Simulation summary

r2SCAN gives the (100) facet of tetragonal Sc5SiSe4 (space group I4/m, #87) (17.1 Å thick film) a work function of 3.0 eV.

r2SCAN gives the (001) facet of tetragonal CaLaSe2 (space group I41/amd, #141) (14.8 Å thick film) a work function of 2.2 eV.

PBEsol predicts that the (100) surface of MgIrGe (space group P4/nmm) (8.2 Å film) has a work function of 4.3 eV.

PBEsol gives the (100) facet of tetragonal CoPtCu2 (space group I4/mmm, #139) (5.5 Å thick film) a work function of 4.9 eV.

r2SCAN gives the (110) surface of Mn2Ni4Zn3 (space group C2/m) (9.9 Å film) a work function of 4.2 eV.

BEEF-vdW predicts that the (11-20) facet of O3-sodium titanium disulfide (space group R-3m, #166) (13.9 Å thick film) has a work function of 3.9 eV.

r2SCAN+SOC gives the (11-20) facet of rhombohedral Sr2AuAl (space group R3m, #160) (6.7 Å thick film) a work function of 3.0 eV.

HSE06 predicts that a film with its surfaces parallel to the (110) planes of ScIrGa2 (~8 Å thick, indexed on the ordered crystal's axes, outermost Sc replaced by Hf) has a work function of 3.8 eV.

HSE06 predicts that the (11-20) surface of Mg3La2Zn3 (space group R3m) (12.5 Å film) has a work function of 3.4 eV.

PBEsol predicts that the (110) facet of tetragonal ScZrP2 (space group P4/mmm, #123) (7.9 Å thick film) has a work function of 3.8 eV.

r2SCAN gives the (10-10) surface of AuAg5 (space group P-62m) (12.9 Å film) a work function of 4.2 eV.

PBEsol gives the (100) facet of orthorhombic VNbO4 (space group Cmm2, #35) (9.9 Å thick film) a work function of 4.4 eV.